Computed values

compound	space group	case	method	remark	result
C10H8I2F2N2Pt	P-1	external pressure of 0.5 GPa	DFT-LDA	doubtful	hole conductivity effective mass (directional harmonic mean) 2.247 m_e
C16H4Br4N4	P-1	under biaxial strain of +2.4% in the (100) plane	rVV10	doubtful	hole conductivity effective mass (directional harmonic mean) 1.324 m_e
Ti4MgCaO10	Amm2	-1% [001] uniaxial strain	r²SCAN	-	hole conductivity effective mass (directional harmonic mean) 2.483 m_e; strain energy E_s 0.448 meV/atom; uniaxial normal stress (compression negative) -1.037 GPa
K3Li2Nb5O15	P4/mbm	+3% biaxial strain in the (110) plane	GGA-PBEsol	-	hole conductivity effective mass (directional harmonic mean) 1.998 m_e; strain energy E_s 25.24 meV/atom; average in-plane normal stress (+ tensile, − compressive) 10.09 GPa
PbCs2Te2	Ibam	-	PBEsol+D3(BJ)	doubtful	hole conductivity effective mass (directional harmonic mean) 0.903 m_e
ZrPbP2O8	C2/m	constrained to the BaZrP2O8 lattice	DFT-LDA	doubtful	hole conductivity effective mass (directional harmonic mean) 2.801 m_e
β-TeO2	Pbca	under uniaxial strain of +1.6% in the [001] direction, other dimensions fixed	r2SCAN+D3(BJ)	-	hole conductivity effective mass (directional harmonic mean) 0.885 m_e
CCl3F3Ge	C2/m	-	HSE06+D3	doubtful	hole conductivity effective mass (directional harmonic mean) 4.561 m_e
AgSr2O2I	R-3m	-	SOGGA	-	hole conductivity effective mass (directional harmonic mean) 0.649 m_e; VRH shear modulus G 18.31 GPa; E_Hill 48.97 GPa; C11 80.83 GPa; C12 40.42 GPa
C6H4IN3	Fdd2	-	rVV10	-	hole conductivity effective mass (directional harmonic mean) 1.984 m_e
ZnCN2	R-3m	-	GGA-PBEsol	doubtful	hole conductivity effective mass (directional harmonic mean) 0.868 m_e
pseudobrookite TiSc2O5	-	under biaxial strain of +2.4% in the (001) plane	GGA-PBEsol	doubtful	hole conductivity effective mass (directional harmonic mean) 1.465 m_e